Calculated properties

Crystal	Case	Theory	Remark	Bader charge of the Zr atom [e]	sum of the Bader charges of the ligands [e]	Δz of the Zr atom (positive outward) [Å]	Length of the shortest bond between Zr and a surface atom [Å]	Nb(Zr–surface), remaining
ZrO2(-111) (monoclinic phase, bare surface)	top Zr atom (originally bonded to 6 O) carrying 4 OiPr (the surface has 4 H on its O atoms), surface unit cell of 1.33 nm²	r2SCAN+rVV10	a state may be metastable	2.67	-2.72	1.93	2.01	2